DFT results

According to MACE-MPA-0 (machine-learned potential), willemite-II trisilicon tetranitride (space group I-43d, no. 220) (-0.5% biaxial strain parallel to (001)) has a strain energy per atom of 0.572 meV per atom and a direction-averaged in-plane stress σ_ip (positive for tension) of -1.870 GPa.